Simulation summary

r2SCAN+rVV10//rev-vdW-DF2 run on reaction Mo(HN(CH3)2)(N(CH3)2)2(NH2)* → Mo(N(CH3)2)2(NH2)* + HN(CH3)2* on Mo/N-terminated β-Mo2N(001) (remark: the same calculation in rev-vdW-DF2 missed its lab check; may include the slab's own magnetism; the program warned about an electronic state; only an estimate, as no saddle converged) finished: activation energy (E_a) relative to the adsorbed reactant state = 0.66 eV
G0W0@r2SCAN + r2SCAN+rVV10 relaxation energies run on rhombohedral Bi2Te3 (R-3m), In on Bi's site (remark: spin-orbit coupling matters here, and is left out; a charge may not be stable; not converged with the cell's size; not checked against measurements) finished: (0/−) CTL above the VBM = 0.81 eV